DFT results

DFT (r2SCAN) predicts that ReMoS2Te2 [No. 44] (+2.4% biaxial strain in the (001) plane) (remark: doubtful: the average over energy may be far from the value at the Fermi level itself, and can even change the other way) has a DOS within ~0.4 eV of E_F of 0.413 states/eV per atom. DFT (r2SCAN) gives Hf2TaC2Si [No. 156] a DOS within ~0.4 eV of E_F of 0.305 states/eV per atom. DFT (r2SCAN) predicts that Ru2PtNi2Si10 [R3m] has a DOS within ~0.4 eV of E_F of 0.286 states/eV per atom. DFT (r2SCAN) predicts that TaHf2SiO8 [No. 115] (at 1.5 GPa) has a DOS within ~0.4 eV of E_F of 0.212 states/eV per atom. r2SCAN+rVV10 predicts that In4Al2N5P [Cm] (+3.6% biaxial strain in the (001) plane) has a DOS within ~0.4 eV of E_F of 0.047 states/eV per atom. DFT (r2SCAN) predicts that Hf2Zr3NbN6 [P3m1] (+3.6% shear strain between [1-100] and [0001]) has a DOS within ~0.4 eV of E_F of 0.270 states/eV per atom. DFT (LDA) gives Cr2OSe [No. 115] (spins alternating (100) planes) (remark: doubtful) a DOS within ~0.4 eV of E_F of 0.623 states/eV per atom. WC gives Cu6Sn5 [C2/c] (-1.5% biaxial strain in the (001) plane) a DOS within ~0.4 eV of E_F of 0.320 states/eV per atom. vdW-DF2 gives PtAs [No. 194] a DOS within ~0.4 eV of E_F of 0.602 states/eV per atom and a highest Gamma-point phonon wavenumber of the calculated cell of 176.8 cm⁻¹. DFT (LDA) gives Ti2W2SSe7 [No. 6] a DOS within ~0.4 eV of E_F of 0.304 states/eV per atom. DFT (PBE) predicts that SnCu4SiO8 [No. 10] (-1.5% biaxial strain in the (001) plane) (remark: doubtful: the average over energy may be far from the value at the Fermi level itself, and can even change the other way) has a DOS within ~0.4 eV of E_F of 0.543 states/eV per atom. PW91 predicts that K2Cs [No. 194] has a DOS within ~0.4 eV of E_F of 0.849 states/eV per atom. r2SCAN+D3(BJ) gives Ti4S2Se3Te3 [No. 156] a DOS within ~0.4 eV of E_F of 0.339 states/eV per atom. WC predicts that Sn8Pd3Au5 [No. 164] has a DOS within ~0.4 eV of E_F of 0.376 states/eV per atom. PBE+D3(BJ) predicts that MoVSe3Te [No. 156] has a DOS within ~0.4 eV of E_F of 0.331 states/eV per atom, a near-E_F spin polarization of -24.28 % and a max. atomic spin moment m_s of 0.847 μB. DFT (r2SCAN) gives Pb2CGe [No. 8] a DOS within ~0.4 eV of E_F of 0.309 states/eV per atom.